DFT results

At the scalar-relativistic r²SCAN level, an isolated pair of neutral N and Ru atoms (lowest electronic state found, spin-unrestricted) shows a net number of unpaired spins (0.15 Å apart) of 3, a net number of unpaired spins (0.2 Å apart) of 1, a net number of unpaired spins (0.25 Å apart) of 1, a net number of unpaired spins (0.3 Å apart) of 1, a net number of unpaired spins (0.35 Å apart) of 1 and a net number of unpaired spins (0.4 Å apart) of 1.
At the scalar-relativistic CCSD(T) level, the Ru + Ag system (two neutral atoms in free space) (zero of energy at infinitely separated atoms, lowest electronic state obtained) (remark: not checked against measurements; less sure, as one determinant describes the pair poorly) shows an interaction energy (0.5 Å apart) of 2971.3 eV.
At the PBE0-D3(BJ) level, the gas-phase reaction SiMeCl3 + NH3 → SiMeCl2(NH2) + HCl shows a magnitude of the transition state's imaginary frequency of 152 cm-1, a N-H distance in the transition state (breaking bond) of 1.087 Å, a Si-Cl distance in the transition state (breaking bond) of 2.895 Å, a Cl-H distance in the transition state (forming bond) of 1.834 Å and a Si-N distance in the transition state (forming bond) of 1.847 Å.
According to PBEsol, rock-salt MgO with 2 Be for Mg in 16 formula units (one quasi-random cell, (001) film at -2% biaxial strain, space group P1) (remark: not checked against measurements) has a strain energy relative to the stress-free cell of 12.7 meV per formula unit and a mean in-plane stress (positive if tensile) of -5.8 GPa.
At the LAK on r²SCAN geometries level, a Ga atom (neighbours O at 1.87, 1.92, 1.92, 1.94 and 1.96 Å; nearest metal Ga at 2.84 Å; 4.3 Å from the defect) at interstitial H (charge 0; as a hydroxyl; nearest metals Ga at 2.1 Å, Ga at 2.4 Å, Ga at 2.6 Å, Ga at 2.9 Å and Ga at 3.4 Å) in Ga₂O₃ in the amorphous state (remark: not checked against measurements; a learned potential made the glass; the isotropic part lacks core polarization; this form is never the stable one in HSE06) shows an isotropic ⁶⁹Ga hyperfine coupling of 36.3 MHz, a principal ⁶⁹Ga hyperfine value (smallest in size) of 35.2 MHz, a principal ⁶⁹Ga hyperfine value (middle in size) of 36.4 MHz and a principal ⁶⁹Ga hyperfine value (largest in size) of 37.2 MHz.
According to HSE06-D3//r²SCAN+rVV10, Si(OEt)4 adsorbed on fluorinated monoclinic HfO2(001), with 7.6 bridging F per nm² (coverage 0.95 per nm², reacted: split into SiC6H15O3 (on Hf and O) and C2H5O (on Hf), 1 Si-O bond opened) (remark: not checked against measurements; one of several forms of this termination; the surface is metastable, as it has a lower form; other products may be lower) has a reactive adsorption energy from the gas (negative if exothermic) of -2.57 eV.
According to ωB97M-V/SMD//B3LYP-D4, the first transition state in the aqueous cleavage of the Si-O bond of SiH(OH)2-OSiH3 (a cluster model of hydrogen silsesquioxane) by F⁻ (3 further explicit waters, etchant at 1 mol/L, associative path; at this point: Si-F forms) has a Si-O Wiberg bond order (bond to the leaving group) of 0.64, an intrinsic atomic orbital charge on the central Si of 1.66 e, an intrinsic atomic orbital charge on the leaving O of -1.04 e and a Si-F Wiberg bond order (forming bond) of 0.19.
At the r²SCAN ΔSCF on r²SCAN+rVV10 geometries level, a surface Ir atom (bonded to H and 9 Ir; 1.2 Å below the adsorbate-free surface's top heavy atom) beside reacted SiH4 (split into SiH2 (on Ir and O) and 2 × H (on Ir)) on Ir(111)-(2×2) with 0.25 ML of O in fcc sites (coverage 0.98 × 10¹⁴ cm⁻²) (remark: its lab check passed, but had no case like this; other products may be lower) shows a core-level Ir 4f7/2 binding energy (from the Fermi level, calibrated to one measured line) of 60.13 eV, a core-level Ir 4f7/2 binding-energy shift (relative to the substrate's own line) of -0.67 eV, an initial-state part of the Ir 4f7/2 shift (relative to the substrate's own line) of -0.69 eV and a final-state (screening) part of the Ir 4f7/2 shift (relative to the substrate's own line) of 0.02 eV.
According to optB88-vdW//r²SCAN+rVV10, the reaction N-H* + Ru(acac)3 → N-Ru(acac)2* + Hacac (Ru(acac)3 = tris(acetylacetonato)ruthenium) on (3 NH₂ + 1 NH₃) per 4 top Al atoms on AlN(0001) (in-plane cell area 1.00 nm²) (remark: r2SCAN+rVV10 missed its lab check on barriers; a higher saddle may lie on the way; crowded by its periodic images; the polar slab has an unscreened field) has an activation barrier (from the adsorbed state) of 1.13 eV and a transition-state energy (relative to the separated reactants) of 0.01 eV.
At the PBEsol ΔSCF on r²SCAN geometries level, a substitutional Ga impurity at the Si site in β-Si₃N₄ (P6₃/m, No. 176) (charge -1, atom: N with 2 Si at 1.68 Å and 1 Ga at 1.88 Å, 1.9 Å from the defect) (remark: such values missed their lab check) shows a core-level N 1s binding-energy shift (relative to the same site in the perfect crystal) of -1.24 eV and a core-level N 1s binding-energy shift (relative to the mean over N's sites in the perfect crystal) of -1.15 eV.
At the optB88-vdW//rev-vdW-DF2 level, surface-bound SiF on the mixed Ni/Si-terminated (111) plane of NiSi (slab cell with a surface area of 1.16 nm²) (remark: not checked against measurements; the surface itself rearranges; at best metastable in rev-vdW-DF2) shows a mean formation energy per adsorbate (11.2 per nm², against HF(g), SiH4(g) and H2(g)) of -1.36 eV.
At the HSE06 level, a Si dangling bond back-bonded to three Si atoms near the HfO₂/Si(001) interface (0.6 Å below the upper HfO₂/Si(001) interface (interface 1), in the Si) (remark: one site in one model) shows a net spin moment (charge state 0) of 1 μB, a length of the Si atom's shortest bond, to Si (charge state 0) of 2.335 Å, an intrinsic atomic orbital (IAO) charge of the Si atom (charge state 0) of -0.06 e and a largest Hirshfeld spin of one atom, on Si (charge state 0) of 0.55 μB.
According to r2SCAN, a metal with a share of the trapped electrons at an O vacancy (charge 0) in a-InZnO (In:Zn = 1:2) (remark: such values missed their lab check, which had only other elements; a learned potential made the glass; some sites may ionize in a larger cell; some sites aren't minima in HSE06; some sites include a lasting rearrangement of the glass) has a size of the quadrupole coupling C_Q of ¹¹⁵In (mean over the 3 sites where it's bonded to 5 O) of 143 MHz.
According to r²SCAN+rVV10, a shorted capacitor of polar (Pca21) Hf0.5Zr0.5O2 (001) between Mo(110) electrodes (8 cation planes thick, ordered alloy, bcc Mo strained to fit the film, abrupt single-domain model, polarization counted from cubic fluorite) (remark: this method missed its lab check; includes any change in the interface's bonding) has a change in the electron barrier on polarization switching (pointing away from the electrode minus toward it) of 0.22 eV, a change in the electron barrier on polarization switching (pointing away from the electrode minus toward it, scaled to a thick film) of 0.23 eV and an effective screening length of 0.018 Å.
According to transition-state theory on HSE06-D3(BJ)//r²SCAN+rVV10, the reaction Mg(C5H5)2(g) + NH2* → NH(MgC5H5)* + C5H6(g) (exchange with a surface group; the two bonds swap partners) at a surface In atom on otherwise uncovered (101̄0) surface of InN (neighbouring N atom carrying H, lateral cell area 1.61 nm²) (remark: not checked against measurements; a higher saddle may lie on the way; a lower path may exist; the saddle covers only a later part of the step; the surface rearranged as it relaxed) has a log10 of the rate constant of crossing the barrier in s⁻¹ (from the start of the path, 400 °C) of -5.4, a log10 of the rate constant of crossing the barrier in s⁻¹ (from the start of the path, 550 °C) of -2.0 and a log10 of the rate constant of crossing the barrier in s⁻¹ (from the start of the path, 700 °C) of 0.4.
According to r²SCAN-D4/SMD//B3LYP-D4, Hf–O bond rupture upon HF₂⁻ attack on the Hf-silicate model compound HfF₃-OSi(OH)₃ in aqueous media (3 additional explicit water molecules, 1 M etchant, pathway in which the metal first binds the incoming group) (remark: this method missed its lab check; the change with temperature is unreliable; the metal has fewer neighbors than in many solids, so may react far more easily than its film; the metal may hold too few waters; ωB97M-V's barriers on metals are below measured ones; forms with a further bridge, which can be much lower, were left out) has a log10 of the Eyring rate per bond in s⁻¹ (80 °C, 1 mol/L of etchant) of 7.0.
At the harmonic transition-state theory on r²SCAN+rVV10//rev-vdW-DF2 level, the reaction MoO2Cl2* → MoOCl2* + O* on Si-terminated hexagonal MoSi2(10-11) (remark: the same calculation in rev-vdW-DF2 missed its lab check on barriers; the barrier may be too low, as DFT didn't follow the whole path) shows a log10 of the forward rate constant in s⁻¹ (200 °C) of -0.9, a log10 of the forward rate constant in s⁻¹ (300 °C) of 1.5, a log10 of the forward rate constant in s⁻¹ (400 °C) of 3.2, a log10 of the backward rate constant in s⁻¹ (300 °C, per site at unit coverages) of -1.8 and a log10 of the reaction probability per collision from the gas (300 °C) of 0.0.
According to optB88-vdW//r²SCAN+rVV10, the reaction Ru(tmm)(CO)3 → Ru(tmm)(CO)2* + CO (Ru(tmm)(CO)3 = tricarbonyl(trimethylenemethane)ruthenium) at a full inhibitor layer of aniline (bound by aniline + OH* → C6H6N* + H2O; 3.8 per nm²), less one molecule per cell, on amorphous RuO₂ film on Ru(0001) bearing 3.8 OH/nm² (model of the native oxide on Ru) (in-plane cell area 1.57 nm²) (remark: not checked against measurements; from a constrained structure, not a true saddle; its electronic state is in doubt; one patch of a glass that a learned potential made; the true top may be higher) has a transition-state energy (relative to the separated reactants) of 0.53 eV, an activation barrier (from the adsorbed state) of 1.66 eV and a shift of the transition-state energy by the inhibitor (inhibited less uninhibited surface, each at its best site) of 0.24 eV.
According to r²SCAN+rVV10, a short-circuited LaNiO₃/BaTiO₃/LaNiO₃ (001) capacitor with a tetragonal P4mm film and NiO₂-terminated electrodes (17 cation planes thick, ending in BaO, cubic perovskite LaNiO3 strained to fit the film, abrupt single-domain model, at the interface that the polarization points away from) (remark: not checked against measurements) has a distance from the film's outermost cations to the electrode's first plane of 2.02 Å, a buckling of the electrode's first plane of 0.22 Å, a Bader charge of the nearer half of the electrode of -1.23 e/nm², a mean Bader charge of the film's outermost O of -1.17 e and a greatest height of the film's O beyond its outermost cations of 0.04 Å.
According to ωB97M-V without VV10//ωB97X-D3(BJ), gaseous GeF3I (name: trifluoroiodogermane) (remark: not checked against measurements) has a mean static electronic polarizability of 8.99 Å³.
At the r²SCAN-D4//ωB97X-D3(BJ) level, the gas-phase silylation ZrF4 + SiH4 → Zr(SiH3)F3 + HF (remark: not checked against measurements; the saddle lies below the separated products) shows an activation enthalpy at 298 K (from separated reactants, singlet path) of 186.7 kJ/mol.
At the scalar-relativistic r²SCAN level, an isolated pair of neutral V and Bi atoms (lowest electronic state found, head-on collision, by centre-of-mass energy) (remark: not checked against measurements; r2SCAN's free V atom has a configuration that isn't the lowest in CCSD(T); lacks spin-orbit coupling, which matters here) shows a distance of closest approach (at 1 eV) of 2.028 Å, a distance of closest approach (at 3 eV) of 1.918 Å, a distance of closest approach (at 10 eV) of 1.711 Å, a distance of closest approach (at 30 eV) of 1.466 Å, a distance of closest approach (at 100 eV) of 1.174 Å and a distance of closest approach (at 300 eV) of 0.902 Å.
According to r²SCAN+rVV10, the ZrN/o-Hf₀.₅Zr₀.₅O₂/ZrN stack in short circuit ((001)-oriented Pca2_1 film, Zr-terminated (111) electrodes) (8 cation planes thick, ordered alloy, rock-salt ZrN strained to fit the film, abrupt single-domain model, polarization counted from cubic fluorite, at the interface that the polarization points away from) (remark: not checked against measurements; the electrode is strained by up to 6.7%) has an areal density of contacts from the film's O to the electrode's Zr of 22.7 per nm², a shortest length of contacts from the film's O to the electrode's Zr of 2.20 Å, a mean length of contacts from the film's O to the electrode's Zr of 2.28 Å, an areal density of contacts from the film's Hf to the electrode's Zr of 12.6 per nm², a shortest length of contacts from the film's Hf to the electrode's Zr of 3.08 Å and a mean length of contacts from the film's Hf to the electrode's Zr of 3.53 Å.
At the HSE06 on r²SCAN geometries level, an H atom (neighbours Ga at 1.58 Å (which has 3 O), Ga at 1.86 Å (4 O); nearest O at 2.42 and 2.44 Å) at interstitial H (charge -1; as H on metal; nearest metals Ga at 1.6 Å, Ga at 1.9 Å, Ga at 2.6 Å, Zn at 2.7 Å and Zn at 3.2 Å) in a-GaZnO (Ga:Zn = 2:1) (remark: such values missed their lab check, which had only other elements; a learned potential made the glass; usually not the lowest form at this charge) shows a quadrupole coupling C_Q of ²H of 0.087 MHz and a field-gradient asymmetry η of 0.24.